Simulation summary

Formula & Space group & Case & Theory & Remark & Result \\
\hline
Si & - & Si$_{\mathrm{i}}$–Bi$_{\mathrm{Si}}$, total spin moment of 0 μB in the +1 charge state and 1 μB in the 0 charge state, with a metastable structure in the +1 charge state & HISS & it has rearranged away from the named sites & ΔQ (+1/0) 1.51 amu^½ Å; maximum ionic displacement between the +1 and 0 charge states 0.09 Å \\
α-Al$_2$O$_3$ & R-3c & V$_{\mathrm{O}}$–N$_{\mathrm{O}}$, total magnetic moment 0 μB for q = +1 and 1 μB for q = 0 & DD-r2SCAN & - & ΔQ (+1/0) 1.89 amu^½ Å; maximum ionic displacement between the +1 and 0 charge states 0.20 Å \\
monoclinic HfO$_2$ & P2$_1$/c & Ta$_{\mathrm{Hf}}$–N$_{\mathrm{O}}$, 3-fold Hf-coordinated O site, mean distance 2.08 Å, total magnetic moment 1 μB for q = +3 and 0 μB for q = +2, metastable configuration for q = +2 & HSE06 & one charge is never the lowest (negative U); the pair isn't bound at some charges & ΔQ (+3/+2) 2.91 amu^½ Å; maximum ionic displacement between the +3 and +2 charge states 0.15 Å \\
InGaZnO$_4$ & P2/m & V$_{\mathrm{Zn}}$–Sn$_{\mathrm{In}}$, cation-ordered structure, In site coordinated by 6 O, average distance 2.19 Å, total magnetic moment 1 μB for q = 0 and 0 μB for q = -1 & r2SCAN & one charge is never the lowest (negative U) & ΔQ (0/-1) 1.19 amu^½ Å; maximum ionic displacement between the 0 and -1 charge states 0.09 Å \\
beta-Si3N4 & P63/m & Hf on Si's site next to Mg on Si's site, net spin 1 μB at charge +1 and 0 μB at charge 0, in a metastable form at charge 0 & HISS & - & ΔQ (+1/0) 1.27 amu^½ Å; maximum ionic displacement between the +1 and 0 charge states 0.14 Å \\
zinc-blende AlAs & F-43m & vacancy of Al, net spin 2 μB at charge -1 and 1 μB at charge -2 & HISS & the spin is unsure & ΔQ (-1/-2) 3.64 amu^½ Å; maximum ionic displacement between the -1 and -2 charge states 0.33 Å \\
4H-SiC & - & C$_{\mathrm{i}}$–Mg$_{\mathrm{Si}}$, Si site with quasi-cubic stacking, spin magnetic moments of 1 μB in the +1 charge state and 0 μB in the 0 charge state, with the 0 state in a metastable atomic configuration & HSE06 & it has rearranged away from the named sites & ΔQ (+1/0) 1.49 amu^½ Å; maximum ionic displacement between the +1 and 0 charge states 0.21 Å \\
bixbyite In2O3 & Ia-3 & Ga on In's site next to a vacancy of In, on the In site with 6 O neighbours at a mean 2.19 Å and the In site with 6 O neighbours at a mean 2.19 Å, net spin 1 μB at charge -2 and 0 μB at charge -3, in a metastable form at charge -3 & HSE06 & one charge is never the lowest (negative U) & ΔQ (-2/-3) 3.36 amu^½ Å; maximum ionic displacement between the -2 and -3 charge states 0.21 Å \\